Simulation summary

| Crystal | Symmetry | System | Functional | Remark | Result |
|---|---|---|---|---|---|
| CuCl2 (001) | - | ligand transfer Cl* + Al(CH3)3 → CH3* + AlCl(CH3)2, which hands CH3 to a top Cu atom (originally bonded to 4 Cl), lateral cell area of 1.67 nm² | HSE06-D3(BJ)//r2SCAN+rVV10 | not checked against measurements; a lower magnetic state may exist; its electronic state is in doubt | E_ads before reaction (negative = bound) -0.52 eV; energy of reaction between the separated reactants and the separated products 0.37 eV; ΔE_rxn (separated reactants → adsorbed products, before desorption) 0.31 eV; desorption energy of the gaseous reaction product 0.06 eV |
| Ta(N(CH3)2)2(NH) adsorbed on N-terminated ε-TaN(10-11) | - | - | RPBE//rev-vdW-DF2 | the same calculation in rev-vdW-DF2 missed its lab check | formation energy ΔEf with respect to solid tantalum and gaseous CH4, NH3 and H2 1.71 eV |
| pristine Mo(110) | - | reaction Mo(PhEt)2 → C16H19Mo* + H* (by C-H scission; Mo(PhEt)2 = bis(ethylbenzene)molybdenum) at a full inhibitor layer of pyridine (bound by pyridine → C5H4N* + ½ H2; 4.6 per nm²), lateral cell area: 1.54 nm² | optB88-vdW//r2SCAN+rVV10 | not checked against measurements | Ea from the adsorbed state 2.11 eV |
| polar orthorhombic (Pca2_1) ZrO2, Gd on 6.25% of cation sites, Ti on 3.12% of cation sites, compensating O vacancies on 1.56% of O sites | - | zero external stress, random alloy modelled by one Zr29Gd2TiO63 SQS | DFT (PBEsol) | not checked against measurements; uncertain, as one strain is very soft | bulk modulus (Voigt–Reuss–Hill average) 200 GPa; polycrystalline shear modulus in the Hill approximation 92 GPa |
| amine-functionalized monoclinic HfO2(001) bearing 3.8 bridging NH2 and 3.8 bridging OH groups per square nanometer | - | C atom (in C2H3O2; bonded to 3 H and C) of reacted acetic acid (split into C2H3O2 (on Hf) and H (on N)), 0.95 nm⁻² coverage | r2SCAN ΔSCF on r2SCAN+rVV10 geometries | not checked against measurements; the surface is metastable, as it has a lower form; other products may be lower | C 1s XPS chemical shift referenced to the C atom bonded to C and 3 H in the free AcOH molecule -1.89 eV; C 1s BE shift due to initial-state effects (ref. C bound to 3 H and C in AcOH vapour) -0.52 eV; final-state contribution to the C 1s core-level shift relative to C bonded to 3 H and C in gas-phase AcOH -1.37 eV |
| In-Ga-Zn oxide (amorphous, 4:1:1 metal atomic ratio) | - | O atom (bonded to 2 Ga and 1 Zn; to 1 In, 2 Ga and 1 Zn without the defect; 3.74 Å from the defect) at an O vacancy (charge +2; the missing O was bonded to 2 In and 1 Ga; nearest metals In at 2.1 Å, In at 2.2 Å, Ga at 2.2 Å, In at 3.2 Å and In at 3.9 Å) | r2SCAN meta-GGA | such values missed their lab check; a learned potential made the glass | ¹⁷O quadrupole coupling constant (C_Q) 4.66 MHz; asymmetry ηQ of the quadrupole coupling tensor 0.16 |
| C at the Σ17 (410)[001] symmetric tilt grain boundary in fcc Cu | - | 1.26 at/nm² of solute | RPBE | the same calculation in r2SCAN missed its lab check | strongest-binding-site segregation energy, relative to the most stable site in bulk Cu (negative if bound) -0.75 eV |
| non-crystalline InGaZnO4 formed by cooling at 270 kelvin per picosecond | - | O atom (of a hydroxyl; neighbours In at 2.16 Å (which has 6 O), In at 2.25 Å (6 O), Zn at 2.26 Å (5 O), Zn at 2.45 Å (5 O); H at 0.969 Å; 0.97 Å from the defect) at interstitial H (charge +1; as a hydroxyl; nearest metals In at 2.5 Å, Zn at 2.5 Å, Zn at 2.7 Å, Zn at 2.7 Å and In at 2.7 Å) | r2SCAN meta-GGA | such values missed their lab check; a learned potential made the glass | ¹⁷O quadrupole coupling constant (C_Q) -6.01 MHz; asymmetry ηQ of the quadrupole coupling tensor 0.35 |
| Σ19 (116)[1-10] symmetric tilt grain boundary in rock-salt TiN | - | - | r2SCAN meta-GGA | - | minimum N-N distance 2.82 Å; minimum N-Ti distance 1.86 Å; minimum Ti-Ti distance 2.85 Å |
| SiO2 (amorphous, Si-CH3 coverage 4.1 nm⁻²) | - | F atom (bonded to Hf; F-Hf 1.90 Å; one of 2 alike) of intact adsorbed HfF4, 0.69 nm⁻² coverage | r2SCAN ΔSCF on r2SCAN+rVV10 geometries | not checked against measurements; one small patch, and a learned potential made the glass | chemical shift ΔEb of the fluorine 1s binding energy relative to fluorine bonded to hafnium in HfF4 vapour -2.79 eV; initial-state F 1s chemical shift referenced to Hf-bonded F in the free HfF4 molecule -1.92 eV; final-state contribution to the F 1s core-level shift relative to F bonded to Hf in gas-phase HfF4 -0.87 eV |
| Si2H6 adsorbed on Si0.5Ge0.5(100)-(2×1), with one Cl on each dimer atom | - | coverage 0.82 per nm², intact | HSE06-D3//r2SCAN+rVV10 | not checked against measurements; one random arrangement of the alloy; at best metastable, as a reacted form is lower in r2SCAN+rVV10 | adsorption energy (negative if bound) -0.31 eV |
| PtCd | P4/mmm | - | r2SCAN+SOC | not checked against measurements | electron-phonon coupling constant λ 0.170; transport e-ph coupling strength in the a direction, λtr,a 0.187; λtr along the c axis 0.168; ω_log 9.49 meV |
| lanthanum-doped zinc blende Ga0.75Sc0.25N, 8.33 at.% on the cation sublattice | - | zero external stress, random alloy modelled by one Ga32Sc12La4N48 SQS | r2SCAN+rVV10 | - | CN_eff(N) 3.7; mean bond length at N sites 2.001 Å |
| electron-impact cracking of VO(NH2) gas to V(NH2)⁺ + O + 2e⁻ | - | - | PBE0-D3(BJ)//ωB97X-D3(BJ) | not checked against measurements | thermodynamic energy threshold E_thr at 0 K 12.60 eV |
| vacant N site near the interface of Si3N4 on both polar faces of GaN | - | 3.7 Å from the Ga-face GaN (0001) interface (interface 1) into the amorphous Si3N4, bonded to 3 Si | HISS | one site in one model; the defect moves or rebonds away from this site; includes a wider rearrangement of the stack; not converged with the cell's size; the same calculation in HSE06 missed its lab check | U_eff = E(q+1) + E(q−1) − 2E(q) at q = 0 -0.75 eV |
| Rh | Fm-3m | Re on Rh's site next to a vacancy of Rh, in the lowest form on its migration path | r2SCAN meta-GGA | a rival form or path lies close; the same calculation in PBEsol missed its lab check | algebraically smallest eigenvalue of Pij, the elastic dipole tensor (positive if the crystal expands) -7.4 eV; median of the three elastic dipole tensor eigenvalues (positive when the crystal tends to expand) -7.3 eV; P1 (elastic dipole principal values ordered P1 ≥ P2 ≥ P3, positive for dilatation of the crystal) -7.3 eV |